DFT results

TiCl4 on the silicon-terminated (021) surface of C49-phase TiSi2 (lattice parameters a < c < b) by rev-vdW-DF2 => zero-point energy change on adsorption 0.01 eV, net Bader charge on the adsorbate -0.14 e, work function change on adsorption (one adsorbate per 1.36 nm²) 0.15 eV, highest harmonic wavenumber of the adsorbate 476 cm-1
bare copper(111), diethyl sulfide adsorbed, 0.88 nm² cell by r2SCAN+rVV10 => change in the cell's dipole moment on adsorption (positive if its positive end points outward) 0.78 e Å, change in work function on adsorption -1.58 eV, zero-point correction to the adsorption energy 0.00 eV, harmonic entropy of adsorption (250 °C, 1 bar) -161 J/(mol K)
4H-SiC, interstitial Si (Si_i), 4H polytype, charge 0, on the Si site with 4 C at 1.89 to 1.90 Å by r²SCAN => Bader charge of Si (one atom 1.0 Å from the defect's centre) 1.47 e, Bader charge of Si (one atom 1.1 Å from the defect's centre) 1.52 e, Bader charge of C (mean over 2 atoms 1.8 Å from the defect's centre) -2.81 e, Bader charge of C (mean over 2 atoms 2.3 Å from the defect's centre) -2.79 e, Bader charge of Si (mean over 4 atoms 2.9 Å from the defect's centre) 2.70 e, Bader charge of Si (mean over 3 atoms 3.3 Å from the defect's centre) 2.73 e
reaction Ru(PF3)5(g) + 15/2 CH3OH(g) → Ru(s) + 15/2 CO(g) + 5 PH3(g) + 15 HF(g) by RPBE//rev-vdW-DF2 (remark: this method missed its lab check, putting depositions too far uphill) => electronic reaction energy 17.40 eV, reaction free energy with each gas at 1 bar (200 °C) 1.78 eV, reaction free energy with each gas at 1 bar (300 °C) -0.98 eV, reaction free energy with each gas at 1 bar (400 °C) -3.75 eV
bare molybdenum(110), bis(ethylbenzene)molybdenum adsorbed on a full inhibitor layer of (dimethylamino)trimethylsilane (bound by SiMe3(NMe2) → SiC5H14N* + ½ H2; 2.0 per nm²), 1.54 nm² cell by transition-state theory on rev-vdW-DF2//r2SCAN+rVV10 (remark: not checked against measurements; a structure isn't fully relaxed; with estimated vibrations) => log10 of the rate constant of molecular desorption in s⁻¹ (150 °C) 12.1
bare amorphous InGaZnO4, C atom (in C8H24N4Ta; bonded to 3 H and N; one of 8 alike) of the adsorbed product of the step Ta(NMe2)5 → Ta(NMe2)4* + NMe2*, coverage 0.86 per nm² by PBEsol ΔSCF on r2SCAN+rVV10 geometries (remark: its lab check passed, but had no case like this; one small patch, and a learned potential made the glass; the product may have lower forms) => core-level C 1s binding energy (from the vacuum level of the adsorbate-free surface, calibrated to one measured line) 290.97 eV
reaction HMe-amd* → Me-amd* + H* on Al/Sc-terminated Al3Sc(111), HMe-amd: N,N'-dimethylacetamidine, Me-amd: N,N'-dimethylacetamidinate by harmonic transition-state theory on optB88-vdW//rev-vdW-DF2 (remark: the same calculation in rev-vdW-DF2 missed its lab check on barriers) => log10 of the forward rate constant in s⁻¹ (200 °C) 7.4, log10 of the forward rate constant in s⁻¹ (300 °C) 8.6, log10 of the forward rate constant in s⁻¹ (400 °C) 9.5, log10 of the backward rate constant in s⁻¹ (300 °C, per site at unit coverages) 1.5, log10 of the reaction probability per collision from the gas (300 °C) 0.0
AuAl (#11), Au vacancy defect (Vac_Au), the 2e Au site whose nearest neighbor is Al at 2.61 Å, cell with β = 92° by RPBE + defect scattering theory (remark: not checked against measurements) => residual resistivity in the dilute limit (averaged over directions) 7.07 μΩ cm per at.%
fluorite AuAl2(110) roughened by 0.5 monolayer of its own atoms on random lattice sites, mean of 2 samples, 153 Å² surface cell by PBEsol+SOC + Boltzmann transport (remark: the same calculation in r2SCAN missed its lab check on pure metals; the bare face reconstructs in this cell) => diffuseness 1 - p of electron scattering (share of drift momentum lost, 0 if specular) 0.813, added resistivity times thickness per surface of a thick film (averaged over current directions) 16.21 μΩ cm nm, added resistivity times thickness per surface of a thick film (current along [1-10]) 18.34 μΩ cm nm, added resistivity times thickness per surface of a thick film (current along [001]) 14.07 μΩ cm nm
hexagonal La2O3, lanthanum–oxygen divacancy (Vac_La–Vac_O), charge -2, spin 1/2, on the O site with 4 La at a mean 2.39 Å, about Cs symmetry, nucleus: La with 7 O at 2.37 to 2.73 Å, 6.17 Å from the atom with the most spin by HSE (remark: the isotropic part lacks core polarization) => principal ¹³⁹La hyperfine value (smallest in size) 18.0 MHz, principal ¹³⁹La hyperfine value (middle in size) 18.3 MHz, principal ¹³⁹La hyperfine value (largest in size) 24.1 MHz
formation of RhCl2 and SiCl4 from RhCl3 and SiCl3 via gas-phase abstraction by r2SCAN-D4//ωB97X-D3(BJ) (remark: the same calculation in ωB97M-V missed its lab check on activation energies; a ground state's spin is unsure) => activation enthalpy at 298 K (from separated reactants, doublet path) -38.4 kJ/mol
gas-phase dissociative electron attachment e⁻ + GaBr3(NHMe2) → GaBr2(NHMe2)⁻ + Br by B2GP-PLYP-D3(BJ)//ωB97X-D3(BJ) (remark: not checked against measurements) => thermochemical threshold energy at 0 K 1.58 eV
the reaction Rh(C2H4)2Cp(g) + 3/2 SiH2Cl2(g) → RhSi(s) + CpH(g) + 1/2 SiCl2(g) + 2 C2H4(g) + 2 HCl(g) by ωB97M(2) with measured sublimation enthalpies and rev-vdW-DF2's formation energy of the solid (remark: the same calculation in ωB97M-V missed its lab check) => reaction enthalpy at 298 K 1.00 eV
vacuum-separated Hf0.5Zr0.5O2 (001) slab containing 2 cation layers and constructed from the monoclinic structure (space group P21/c), Hf and Zr in alternate planes, with 2 H2O taken up on each face per 27 Å² cell by r2SCAN+rVV10 (remark: not checked against measurements; sensitive to the arrangement of H) => mean bond length in cation layer 1 (counted from the face with the higher vacuum level) 2.139 Å, mean bond length in cation layer 2 (counted from the face with the higher vacuum level) 2.135 Å
electron-induced cleavage of a free Co(CO)2(NO)(OH2) molecule into neutral Co(CO)2(OH2), the NO⁺ fragment ion and 2 outgoing electrons by B2GP-PLYP-D3(BJ)//ωB97X-D3(BJ) (remark: not checked against measurements; spin-contaminated) => thermochemical threshold energy at 0 K 11.39 eV
gas-phase dissociative electron attachment e⁻ + GeCl2(NEtMe) → GeCl2⁻ + NEtMe by r2SCAN-D4//ωB97X-D3(BJ) (remark: not checked against measurements) => thermochemical threshold energy at 0 K -0.29 eV
β-Si3N4, P substituting for Si (P_Si), charge -1, atom: P with 3 N at 1.72 to 1.77 Å, part of the defect by r2SCAN ΔSCF (remark: such values missed their lab check, which had only other elements) => core-level P 2p binding-energy shift (relative to P on Si's site at charge +1) -3.43 eV, initial-state part of the P 2p shift (relative to P on Si's site at charge +1) -3.35 eV, final-state (screening) part of the P 2p shift (relative to P on Si's site at charge +1) -0.08 eV
one excess Bi atom in hydrogenated a-SiCN at 39 at.% H, charge +2, Fermi level at mid-gap, mean over cells' lowest sites by PBEsol on r2SCAN geometries (remark: not checked against measurements; the glass is a bond-switching model; the glass settled further in some cells) => solution energy (against bulk Bi) 4.18 eV, solution energy (against a free Bi atom) 1.28 eV
gas-phase diatomic PN dissociating to P + N, parent molecule: phosphorus mononitride by CCSD(T)//ωB97X-D3(BJ) (remark: not checked against measurements) => bond dissociation energy at 0 K 6.07 eV
atomic F adsorbed on GaN(0001), with three F for every four top Ga atoms, coverage 0.95 per nm² by rev-vdW-DF2//r2SCAN+rVV10 (remark: not checked against measurements; a self-trapped state could be lower; the gap nearly closes, so it's sensitive to the cell and method; the slab has an unscreened polarization field; a bond of the surface opens) => adsorption energy (negative if bound) -3.09 eV, adsorption energy (against half a free F2 molecule) -1.91 eV
third transition state in the aqueous cleavage of the Si-N bond of Si(OH)3-NHSiH3 (a cluster model of silicon nitride) by water (helped by NH4⁺), 3 further explicit waters, etchant at 1 mol/L, associative path; at this point: Si-N breaks by ωB97M-V/SMD//B3LYP-D4 => Si-N Wiberg bond order (bond to the leaving group) 0.22, intrinsic atomic orbital charge on the central Si 1.89 e, intrinsic atomic orbital charge on the leaving N -0.97 e
amorphous indium-gallium oxide (3:1 In:Ga), O atom (neighbours In at 2.09 Å (which has 5 O), In at 2.15 Å (6 O), Ga at 2.16 Å (5 O), In at 2.38 Å (6 O)), defect-free, quenched sample 4, 1 eV broadening, energy scale calibrated to ZnO's measured peak by LAK with a full core hole on r2SCAN geometries (remark: such values missed their lab check; a learned potential made the glass) => onset of the O K-edge absorption (where the cross-section reaches 0.25 Mb) 531.40 eV, centroid of the O K-edge absorption (over 528 to 548 eV) 538.19 eV, peak energy of the O K-edge absorption (1st of 2 peaks) 533.1 eV, peak energy of the O K-edge absorption (2nd of 2 peaks) 537.0 eV
single adatom of Ru on Co(0001) with one quarter of its top-layer sites taken by Sb by RPBE (remark: the adatom is metastable, as it's lower once it enters or rearranges the surface; the added element's arrangement is assumed) => energy change on exchange with a surface atom -1.643 eV
the gas-phase reaction ScCp2(OtBu) → ScCp2 + OtBu by ωB97M(2)//PBE0-D3(BJ) (remark: not checked against measurements) => bond dissociation enthalpy at 298 K 461.0 kJ/mol
the reaction Al(C2H5)(CH3)* → Al(CH3)* + C2H5* on Al-terminated Al3Ta(110) by rev-vdW-DF2 => Al-C distance in the transition state (breaking bond) 2.82 Å, magnitude of the transition state's imaginary frequency (rigid slab) 17 cm-1, net Bader charge on the adsorbate in the transition state -0.45 e, zero-point correction to the forward barrier -0.01 eV
amorphous SiO2, reaction Si-O + HCl → Si-Cl + H-O of one molecule with one Si-O bond, at one 1.63 Å bond picked for a low transition state, with the attacked Si bonded to 4 O, and the leaving O to 2 Si at an angle of 122° to the bond, at the transition state by r2SCAN+rVV10 (remark: a learned potential made the glass; the highest of 2 saddles) => distance from the attacked Si to the leaving O 1.82 Å, distance from the attacked Si to the molecule's Cl 2.46 Å, distance from the molecule's Cl to the transferred H 1.86 Å, distance from the leaving O to the transferred H 1.04 Å
wurtzite AlN (#186), C in an interstitial position (C_i), charge -2, no free-carrier scattering, 1e20 defects/cm³, averaged over directions by PBEsol (partly with r2SCAN force constants) + T-matrix and Boltzmann transport (remark: the same calculation in r2SCAN missed its lab check on dopants that give free carriers; the defect's scattering is probably a little low; from a small supercell, whose images affect the defect strongly) => lattice thermal conductivity at 300 K (free paths limited by boundaries to 20 nm) 25.3 W/(m K), lattice thermal conductivity at 300 K (free paths limited by boundaries to 100 nm) 48.7 W/(m K), lattice thermal conductivity at 300 K (free paths limited by boundaries to 1000 nm) 78.5 W/(m K)
bixbyite In2O3 (Ia-3), Al on In's site next to interstitial H, charge +1, on the In site with 6 O at 2.18 Å by r²SCAN (remark: such values missed their lab check) => initial-state O 1s binding-energy shift from the perfect crystal (one atom 1.1 Å from the defect's centre) 1.38 eV, initial-state O 1s binding-energy shift from the perfect crystal (one atom 1.8 Å from the defect's centre) 0.15 eV, initial-state O 1s binding-energy shift from the perfect crystal (one atom 2.1 Å from the defect's centre) 0.15 eV, initial-state O 1s binding-energy shift from the perfect crystal (one atom 2.5 Å from the defect's centre) 0.12 eV, initial-state O 1s binding-energy shift from the perfect crystal (one atom 2.6 Å from the defect's centre) 0.32 eV, initial-state O 1s binding-energy shift from the perfect crystal (one atom 2.9 Å from the defect's centre) 0.46 eV
single gas-phase pair of neutral He and Bi atoms, lowest electronic state found, relative to the separate atoms by scalar-relativistic Hartree-Fock (remark: not checked against measurements; lacks spin-orbit coupling, which matters here) => interaction energy (2 Å apart) 1.797 eV, interaction energy (2.2 Å apart) 1.061 eV, interaction energy (2.4 Å apart) 0.626 eV, interaction energy (2.6 Å apart) 0.369 eV, interaction energy (2.8 Å apart) 0.216 eV, interaction energy (3 Å apart) 0.127 eV
zinc-blende GaSb (F-43m) by HSE06 (as a correction to r2SCAN forces) => lattice constant a 6.103 Å [experimental value: a = 6.095 Å (sphalerite, 298 K)]
individual Co atom on the (100) surface of Ir by RPBE (remark: the same calculation in r2SCAN+rVV10 missed its lab check on metal adatoms) => adsorption energy from the free atom (negative if bound) -4.278 eV
amorphous gallium-zinc oxide (5:1 Ga:Zn), Zn atom (neighbours O at 1.94, 2.01, 2.06, 2.10 and 2.22 Å; nearest metal Zn at 2.79 Å; 2.58 Å from the defect) at interstitial H (charge +1; as a hydroxyl; nearest metals Ga at 2.5 Å, Zn at 2.6 Å, Ga at 2.8 Å, Ga at 3.4 Å and Zn at 3.5 Å) by r2SCAN ΔSCF (remark: not checked against measurements; a learned potential made the glass; includes a lasting rearrangement of the glass; without the cell's charged background, about 0.2 eV higher per unit of positive charge) => core-level Zn 2p binding-energy shift (relative to its element's mean in the defect-free film) -0.21 eV